First-principles data

According to hybrid DFT (HSE06), C on O's site next to Lu on Hf's site in monoclinic HfO2 (P21/c) (charge 0, spin 1/2, on the O site with 3 Hf at a mean 2.08 Å, about C1 symmetry, nucleus: Hf with 7 O at 2.05 to 2.22 Å, 3.07 Å from the atom with the most spin) (remark: the isotropic part lacks core polarization) has an isotropic hyperfine coupling constant of ¹⁷⁷Hf of 10.7 MHz and a dipolar ¹⁷⁷Hf hyperfine coupling constant T (A∥ = a_iso + 2T) of 0.84 MHz.
According to DFT (r2SCAN), He bound to the Ti vacancy in TiAlN₂ (I4₁/amd) (He next to 6 N, one Al atom moved from its own site to a site of Ti) has a lowest of the three local vibrational mode energies of He (host atoms fixed) of 72 meV, an intermediate ħω of the three localized He modes in a rigid host lattice of 74 meV and a highest of the three localised-mode energies of helium (frozen host) of 81 meV.